## amorphous form of InGaZnO4, In atom (bonded to 6 O; 3.55 Å from the defect) at an O vacancy (charge 0; the missing O was bonded to 3 In and 1 Ga; nearest metals In at 1.8 Å, In at 2.0 Å, In at 2.2 Å, Ga at 2.4 Å and Ga at 3.3 Å)
LAK on r2SCAN geometries results
remark: such values missed their lab check, which had only other elements; a learned potential made the glass
¹¹⁵In nuclear quadrupole coupling constant (C_Q): 216 MHz

## amorphous In-Ga-Zn oxide (In:Ga:Zn = 4:2:3), In atom (with a share of the trapped electrons; neighbours O at 2.15, 2.19 and 2.35 Å; H at 2.09 Å; nearest metal In at 2.75 Å; 1.44 Å from the defect) at an O vacancy holding one H (charge -1; as H on metal; the missing O was bonded to 3 In; nearest metals In at 1.4 Å, In at 2.1 Å, In at 2.3 Å, Zn at 2.9 Å and Zn at 3.3 Å)
HSE06 on r2SCAN geometries results
remark: such values missed their lab check, which had only other elements; a learned potential made the glass; it may ionize in a larger cell; metals trap two of the electrons, and in HSE06 such forms are almost never as stable as charge +1
¹¹⁵In nuclear quadrupole coupling constant (C_Q): 196 MHz
quadrupole asymmetry parameter η: 0.63

## amorphous indium gallium oxide with an atomic In:Ga ratio of 2:1, In atom (bonded to 6 O; 2.71 Å from the defect) at interstitial H (charge +1; as a hydroxyl; nearest metals In at 2.4 Å, In at 2.6 Å, In at 2.7 Å, In at 2.7 Å and Ga at 2.9 Å)
r²SCAN results
remark: such values missed their lab check, which had only other elements; a learned potential made the glass
¹¹⁵In nuclear quadrupole coupling constant (C_Q): -257 MHz
quadrupole asymmetry parameter η: 0.82

## amorphous In-Ga-Zn oxide (In:Ga:Zn = 4:1:1), In atom (bonded to 6 O; 3.97 Å from the defect) at an O vacancy holding two H (charge 0; as two H on metals; the missing O was bonded to 3 In and 1 Ga; nearest metals In at 2.2 Å, In at 2.2 Å, In at 2.2 Å, Ga at 2.3 Å and In at 3.1 Å)
r²SCAN results
remark: such values missed their lab check, which had only other elements; a learned potential made the glass; the sign means little, as η is near 1
¹¹⁵In nuclear quadrupole coupling constant (C_Q): 311 MHz
quadrupole asymmetry parameter η: 0.95

## amorphous In-Ga-Zn oxide (In:Ga:Zn = 5:1:6), In atom (bonded to 6 O; to 5 O without the defect; 2.75 Å from the defect) at interstitial H (charge -1; as a hydroxyl; nearest metals Zn at 2.4 Å, Zn at 2.5 Å, Zn at 2.5 Å, Ga at 2.7 Å and In at 2.8 Å)
HSE06 on r2SCAN geometries results
remark: such values missed their lab check, which had only other elements; a learned potential made the glass; it may ionize in a larger cell; metals trap two of the electrons, and in HSE06 such forms are almost never as stable as charge +1; includes a lasting rearrangement of the glass
¹¹⁵In nuclear quadrupole coupling constant (C_Q): -157 MHz

## amorphous phase of In-Ga-Zn-O with 10:1:1 cation stoichiometry, In atom (bonded to 6 O; 3.17 Å from the defect) at interstitial H (charge -1; as H on metal; nearest metals In at 1.8 Å, In at 1.8 Å, In at 3.2 Å, In at 3.3 Å and In at 3.5 Å)
HSE06 on r2SCAN geometries results
remark: such values missed their lab check, which had only other elements; a learned potential made the glass; usually not the lowest form at this charge; includes a lasting rearrangement of the glass; the sign means little, as η is near 1
¹¹⁵In nuclear quadrupole coupling constant (C_Q): -119 MHz

## amorphous phase of In-Ga-Zn-O with 3:1:1 cation stoichiometry, In atom (bonded to 5 O; 3.15 Å from the defect) at interstitial H (charge -1; as a hydroxyl; nearest metals In at 2.5 Å, Zn at 2.7 Å, In at 2.7 Å, In at 2.8 Å and In at 3.1 Å)
LAK on r2SCAN geometries results
remark: such values missed their lab check, which had only other elements; a learned potential made the glass; it may ionize in a larger cell; metals trap two of the electrons, and in HSE06 such forms are almost never as stable as charge +1; includes a lasting rearrangement of the glass
¹¹⁵In nuclear quadrupole coupling constant (C_Q): 195 MHz

## amorphous In2O3, In atom (bonded to 4 O; to 5 O without the defect; 2.39 Å from the defect) at an O vacancy holding one H (charge +1; as H on metal; the missing O was bonded to 3 In; nearest metals In at 1.9 Å, In at 2.3 Å, In at 2.4 Å, In at 3.4 Å and In at 4.0 Å)
HSE06 on r2SCAN geometries results
remark: such values missed their lab check, which had only other elements; a learned potential made the glass
¹¹⁵In nuclear quadrupole coupling constant (C_Q): 260 MHz

## amorphous In-Ga-Zn oxide (In:Ga:Zn = 2:1:1), In atom (bonded to 5 O; 2.15 Å from the defect) at an O vacancy (charge +2; the missing O was bonded to 2 In, 1 Ga and 1 Zn; nearest metals In at 2.1 Å, Zn at 2.4 Å, Ga at 2.4 Å, In at 2.7 Å and In at 3.5 Å)
HSE06 on r2SCAN geometries results
remark: such values missed their lab check, which had only other elements; a learned potential made the glass; the structure isn't a minimum in HSE06
¹¹⁵In nuclear quadrupole coupling constant (C_Q): 142 MHz

## amorphous phase of In-Ga-Zn-O with 2:2:1 cation stoichiometry, In atom (bonded to 5 O; 3.87 Å from the defect) at interstitial H (charge -1; as H on metal; nearest metals In at 1.9 Å, In at 1.9 Å, Zn at 3.0 Å, Ga at 3.3 Å and In at 3.4 Å)
LAK on r2SCAN geometries results
remark: such values missed their lab check, which had only other elements; a learned potential made the glass; usually not the lowest form at this charge
¹¹⁵In nuclear quadrupole coupling constant (C_Q): 230 MHz

## amorphous In-Ga oxide (In:Ga = 1:5), In atom (bonded to 5 O; 3.94 Å from the defect) at an O vacancy holding one H (charge +1; as H on metal; the missing O was bonded to 3 Ga; nearest metals Ga at 1.8 Å, Ga at 2.2 Å, Ga at 2.3 Å, Ga at 2.8 Å and Ga at 3.4 Å)
HSE06 on r2SCAN geometries results
remark: such values missed their lab check, which had only other elements; a learned potential made the glass
¹¹⁵In nuclear quadrupole coupling constant (C_Q): -322 MHz

## amorphous indium gallium oxide with an atomic In:Ga ratio of 3:1, In atom (bonded to 5 O; to 6 O without the defect; 2.62 Å from the defect) at an O vacancy (charge 0; the missing O was bonded to 2 In and 1 Ga; nearest metals Ga at 1.6 Å, In at 2.0 Å, In at 2.6 Å, In at 2.9 Å and In at 3.7 Å)
r²SCAN results
remark: such values missed their lab check, which had only other elements; a learned potential made the glass
¹¹⁵In nuclear quadrupole coupling constant (C_Q): 231 MHz
quadrupole asymmetry parameter η: 0.41

## amorphous In-Ga-Zn oxide (In:Ga:Zn = 5:1:3), In atom (bonded to 6 O; 3.31 Å from the defect) at an O vacancy (charge +2; the missing O was bonded to 2 In, 1 Ga and 1 Zn; nearest metals In at 2.3 Å, In at 2.3 Å, Zn at 2.5 Å, Ga at 2.9 Å and In at 3.3 Å)
HSE06 on r2SCAN geometries results
remark: such values missed their lab check, which had only other elements; a learned potential made the glass; the structure isn't a minimum in HSE06; includes a lasting rearrangement of the glass
¹¹⁵In nuclear quadrupole coupling constant (C_Q): -164 MHz

## amorphous In-Zn oxide (In:Zn = 2:1), In atom (with a share of the trapped electrons; neighbours O at 2.14, 2.16, 2.20 and 2.42 Å; nearest metal In at 2.80 Å; 2.84 Å from the defect) at interstitial H (charge -1; as a hydroxyl; nearest metals In at 2.5 Å, In at 2.8 Å, In at 2.8 Å, In at 3.1 Å and In at 3.4 Å)
HSE06 on r2SCAN geometries results
remark: such values missed their lab check, which had only other elements; a learned potential made the glass; metals trap two of the electrons, and in HSE06 such forms are almost never as stable as charge +1; includes a lasting rearrangement of the glass
¹¹⁵In nuclear quadrupole coupling constant (C_Q): -338 MHz
quadrupole asymmetry parameter η: 0.07

## amorphous phase of In-Ga-Zn-O with 1:1:4 cation stoichiometry, In atom (bonded to 5 O; 3.80 Å from the defect) at interstitial H (charge +1; as a hydroxyl; nearest metals Zn at 2.3 Å, Zn at 2.5 Å, Zn at 2.5 Å, In at 2.6 Å and Ga at 2.7 Å)
r²SCAN results
remark: such values missed their lab check, which had only other elements; a learned potential made the glass
¹¹⁵In nuclear quadrupole coupling constant (C_Q): -269 MHz
quadrupole asymmetry parameter η: 0.63

## amorphous phase of In-Ga-Zn-O with 3:1:2 cation stoichiometry, In atom (bonded to 5 O; 2.77 Å from the defect) at interstitial H (charge -1; as H on metal; nearest metals In at 1.8 Å, In at 2.0 Å, In at 2.8 Å, In at 3.0 Å and In at 3.4 Å)
r²SCAN results
remark: such values missed their lab check, which had only other elements; a learned potential made the glass; usually not the lowest form at this charge; includes a lasting rearrangement of the glass
¹¹⁵In nuclear quadrupole coupling constant (C_Q): -219 MHz
quadrupole asymmetry parameter η: 0.74